monoclinic Ce2Tc2Ge2C (space group C2/m) by r²SCAN → average volume per atom 19.0 A^3/atom